First-principles data

crystal & symmetry & case & functional & volume [Å³/atom] \\
\hline
ZrPCl & P-4m2 & at 0.5 GPa & vdW-DF-cx & 21.1 \\
ordered Mg$_{0.25}$Cd$_{0.125}$Zn$_{0.625}$O & Cm & -1% biaxial strain in the (001) plane & r2SCAN & 12.3 \\